Al4N3Sb (space group Pm) by DFT-r2SCAN => mean distance from the Al site to its first shell of neighbours 1.951 Å
Ga3AlNAs3 (space group No. 6) by DFT-r2SCAN => mean distance from the Al site to its first shell of neighbours 1.899 Å
Al2BNP2 (space group No. 8) by DFT-PBEsol => mean distance from the Al site to its first shell of neighbours 1.953 Å
AlLaSe2 (space group No. 11) by DFT-r2SCAN => mean distance from the Al site to its first shell of neighbours 2.427 Å